Q: What does RPBE//rev-vdW-DF2 give for Mo(CO)6 adsorbed on Mo/N-terminated β-Mo2N(001) (remark: the same calculation in rev-vdW-DF2 missed its lab check on binding energies)?
A: The harmonic free energy of adsorption at 10 Pa and 200 °C is 0.57 eV, the harmonic free energy of adsorption at 10 Pa and 300 °C is 0.89 eV and the harmonic free energy of adsorption at 10 Pa and 400 °C is 1.21 eV.

Q: What does optB88-vdW//rev-vdW-DF2 give for HN(CH3)2 adsorbed on Ni/Si-terminated NiSi(111) (remark: the same calculation in rev-vdW-DF2 missed its lab check on binding energies)?
A: The harmonic free energy of adsorption at 10 Pa and 200 °C is -0.22 eV, the harmonic free energy of adsorption at 10 Pa and 300 °C is 0.04 eV and the harmonic free energy of adsorption at 10 Pa and 400 °C is 0.30 eV.

Q: What does rev-vdW-DF2 give for the Ir(CH2CHCH2)3 adsorbate on Ir(111) (remark: this method missed its lab check on binding energies)?
A: The harmonic free energy of adsorption at 10 Pa and 200 °C is -0.02 eV, the harmonic free energy of adsorption at 10 Pa and 300 °C is 0.26 eV and the harmonic free energy of adsorption at 10 Pa and 400 °C is 0.54 eV.

Q: What does r2SCAN+rVV10//rev-vdW-DF2 give for Si3H8 adsorbed on Ru/Si-terminated CsCl-type RuSi(110) (remark: the same calculation in rev-vdW-DF2 missed its lab check on binding energies; an adsorbate has partly split)?
A: The harmonic free energy of adsorption at 10 Pa and 200 °C is -2.72 eV, the harmonic free energy of adsorption at 10 Pa and 300 °C is -2.40 eV and the harmonic free energy of adsorption at 10 Pa and 400 °C is -2.09 eV.

Task: estimate the rev-vdW-DF2 result for adsorbed Al(Me-amd)(CH3)2 on IrAl(110) with Al/Ir termination (Me-amd: N,N'-dimethylacetamidinate) (remark: this method missed its lab check on binding energies).
Answer: harmonic free energy of adsorption at 10 Pa and 200 °C -0.23 eV, harmonic free energy of adsorption at 10 Pa and 300 °C 0.12 eV and harmonic free energy of adsorption at 10 Pa and 400 °C 0.46 eV

Task: estimate the rev-vdW-DF2 result for the CH3I adsorbate on Mo(110) (remark: this method missed its lab check on binding energies).
Answer: harmonic free energy of adsorption at 10 Pa and 200 °C -0.18 eV, harmonic free energy of adsorption at 10 Pa and 300 °C 0.05 eV and harmonic free energy of adsorption at 10 Pa and 400 °C 0.27 eV

Q: What does rev-vdW-DF2 give for cyclo[C(CHCH3)CHCHCHCH] adsorbate on the Si-terminated (111) surface of CoSi2 (remark: this method missed its lab check on binding energies)?
A: The harmonic free energy of adsorption at 10 Pa and 200 °C is -0.22 eV, the harmonic free energy of adsorption at 10 Pa and 300 °C is 0.07 eV and the harmonic free energy of adsorption at 10 Pa and 400 °C is 0.37 eV.

Q: What does rev-vdW-DF2 give for C2H6(ads) on the mixed Si–Ti termination of C54-TiSi2(131) (unit cell edges a < b < c) (remark: this method missed its lab check on binding energies)?
A: The harmonic free energy of adsorption at 10 Pa and 200 °C is 0.47 eV, the harmonic free energy of adsorption at 10 Pa and 300 °C is 0.68 eV and the harmonic free energy of adsorption at 10 Pa and 400 °C is 0.89 eV.

Q: What does r2SCAN+rVV10//rev-vdW-DF2 give for adsorbed AlH3(N(CH3)3) on RhAl(110) with Al/Rh termination (remark: the same calculation in rev-vdW-DF2 missed its lab check on binding energies)?
A: The harmonic free energy of adsorption at 10 Pa and 200 °C is -2.32 eV, the harmonic free energy of adsorption at 10 Pa and 300 °C is -2.06 eV and the harmonic free energy of adsorption at 10 Pa and 400 °C is -1.80 eV.

Task: estimate the rev-vdW-DF2 result for adsorbed AlH(CH3)2 on Al-terminated Al3Ti(110) (remark: this method missed its lab check on binding energies; some starts fell apart, so it may be short-lived).
Answer: harmonic free energy of adsorption at 10 Pa and 200 °C -0.11 eV, harmonic free energy of adsorption at 10 Pa and 300 °C 0.16 eV and harmonic free energy of adsorption at 10 Pa and 400 °C 0.43 eV

Task: estimate the rev-vdW-DF2 result for CH3NCH2(ads) on TiSi(210) (Si-term., b < c < a) (remark: this method missed its lab check on binding energies).
Answer: harmonic free energy of adsorption at 10 Pa and 200 °C -0.36 eV, harmonic free energy of adsorption at 10 Pa and 300 °C -0.08 eV and harmonic free energy of adsorption at 10 Pa and 400 °C 0.19 eV

Q: What does optB88-vdW//rev-vdW-DF2 give for CH3NC(CH3)NCH2 adsorbed on Ru(10-11) (remark: the same calculation in rev-vdW-DF2 missed its lab check on binding energies)?
A: The harmonic free energy of adsorption at 10 Pa and 200 °C is -2.25 eV, the harmonic free energy of adsorption at 10 Pa and 300 °C is -1.95 eV and the harmonic free energy of adsorption at 10 Pa and 400 °C is -1.66 eV.